* TaCo₄Al₅ (110) (P4/mmm), 8.0 Å film: r²SCAN mean distance to the nearest neighbour 2.437 Å, distance between the film's outermost nuclei 6.183 Å, shortest distance between two atoms 2.368 Å
* SrCoO₂Br (Cmcm), Cl_{Br}, 1 in 6: r²SCAN (remark: doubtful: the cells may be in different spin or electronic states, so their differences needn't come from the stated change) substitution energy -0.56 eV
* KCuH₂ (110) (C2/m), 16.6 Å film: r²SCAN electron affinity 1.39 eV
* SrTeSe (Cc): AFQMC cohesive energy 3.603 eV/atom